PdSnTi6 (space group Pm-3), neutral Sn antisite on the Ti site, periodic cell with 32 atoms by r2SCAN+rVV10 -> DOS within ~0.4 eV of EF 1.063 states/eV per atom
AlSiP3 (space group Pnma) by DFT (LDA) -> calculated energy band gap 0.17 eV
Ga3InSe3Te (space group P3m1), Bi incorporated on the Te sublattice, substitution level 1/4 by DFT (LDA) (remark: doubtful: it includes the strain energy of another functional's geometry) -> substitutional energy 1.29 eV
Zr5Ti3N4 (space group Pmm2), neutral N vacancy (site 3 of 4), 36-atom cell by HISS -> DOS within ~0.4 eV of EF 0.413 states/eV per atom
LaPtSi2 (space group Cmcm) by r2SCAN+SOC -> mean atomic volume 19.6 Å³ per atom
MgSc3Ru2 (space group P4/mmm), (110) surface, 6.8 Å film by DFT-r2SCAN -> work function 3.91 eV
Al3Ga2InP6 (space group C2) by DFT-r2SCAN -> mean atomic volume 21.2 Å³ per atom
V3Ni (space group Pm-3n) by vdW-DF-cx -> DOS within ~0.4 eV of EF 1.346 states/eV per atom
AlGaS4Sr (space group P4/nbm) by TM -> calculated minimum direct band gap 3.175 eV
MgTe2 (space group Pnnm) by HISS+SOC -> calculated energy band gap 1.76 eV
Ti5Pt4NiGe5 (space group Cm), neutral O interstitial, 45-atom cell, from the pure elements by DFT-r2SCAN -> ΔEf -0.55 eV
Cd2MgS2Se (space group Imm2), Bi incorporated on the Se sublattice, substitution level 1/5 by DFT (LDA) -> total magnetic moment per cell 0.978 μ_B, highest spin moment of any atom 0.250 μ_B
rutile-type IrO2 (101), 5.2 Å thick film by r2SCAN+D3(BJ) -> surface formation energy 2.15 J m-2
HfRh6Sb (space group P4/mmm), Cu incorporated on the Rh sublattice (site 2 of 2), substitution level 1/24 by DFT-PBEsol -> substitutional energy 0.54 eV
Ti3MoC3N (space group Cm) by DFT-HSE06 -> DOS within ~0.4 eV of EF 0.281 states/eV per atom
Cu2InPd3 (010) (space group Cmmm), 12.3 Å thick film by DFT-r2SCAN -> surface formation energy 1.29 J m-2
MoSSe, 2D form by DFT-HSE06 (remark: doubtful) -> electron affinity (EA) 4.43 eV
BaCuGaPd (11-20) (space group R3m), 6.6 Å thick film by MACE-MPA-0 (machine-learned potential) -> surface formation energy 0.69 J m-2
In6Ga2N5As3 (space group P3m1), neutral In vacancy (site 3 of 6), 48-atom cell by r2SCAN+D3(BJ) -> DOS within ~0.4 eV of EF 0.225 states/eV per atom
Ge2NiPt (space group P21/m), Au incorporated on the Pt sublattice, 25% Au-doped by DFT-HSE06 -> DOS within ~0.4 eV of EF 0.265 states/eV per atom
Sr2UCu2S5 (space group C2/m), (010) surface, 7.8 Å film by DFT-HSE06 (remark: doubtful: it includes the strain energy of another functional's geometry) -> surface formation energy 0.79 J m-2
AuHfPd2 (110) (space group P4/mmm), 12.1 Å thick film by MACE-MPA-0 (machine-learned potential) -> surface formation energy 1.09 J m-2
B2Ca3IrNi6 (space group C2/m), Ga incorporated on the B sublattice, substitution level 1/6 by DFT-PBEsol -> substitutional energy 1.20 eV
Sb2Sr2Te (101) (space group I4/mmm), 8.3 Å thick film by DFT-r2SCAN -> surface formation energy 0.37 J m-2